Simulation summary

r²SCAN+rVV10 run on hydrogen-terminated silicon (100)-(2×1) with one hydrogen atom at each end of every dimer, gain peak (mostly the symmetric C-H stretch of CH3 bonded to N) in the infrared difference spectrum (after less before, reacting groups only, field normal to the surface, 20 cm-1 line width) of the step Si-H* + HfCp(NMe2)3 → Si-Hf(C5H5)(NMe2)2* + HNMe2, 1.2 nm² surface cell (remark: not checked against measurements; this method's intensities are noisy on Si and Ge, and weak ones by twofold or more; the product may have lower forms) finished: infrared intensity gained (per cell, as that of one line of the same height) = 50 km/mol
r²SCAN+rVV10 run on (101) surface of α-cristobalite SiO₂ with 4.9 Q³ silanols/nm², gain peak (mostly the O-H stretch of hydrogen-bonded OH bonded to Si; the higher in wavenumber of 2 such) in the infrared difference spectrum (after less before, reacting groups only, field normal to the surface, 20 cm-1 line width) of the step Hf-O-H* + SiCl4 → Hf-O-SiCl3* + HCl (earlier: HfCl4 binds at O-H and loses Cl as HCl, then H2O replaces the grafted group's Cl with OH, releasing HCl (three times)), 1.6 nm² surface cell (remark: not checked against measurements; the product may have lower forms) finished: infrared intensity gained (per cell, as that of one line of the same height) = 230 km/mol